Calculated properties

At the LAK on r2SCAN geometries level, an O atom (bonded to 2 Ga and 1 Zn; 3.46 Å from the defect) at interstitial H (charge +1; as a hydroxyl; nearest metals Zn at 2.4 Å, Zn at 2.6 Å, Zn at 2.6 Å, Zn at 3.0 Å and Ga at 3.0 Å) in non-crystalline Ga-Zn oxide of metal composition Ga:Zn = 1:5 (remark: such values missed their lab check; a learned potential made the glass) shows a ¹⁷O C_Q of 4.87 MHz.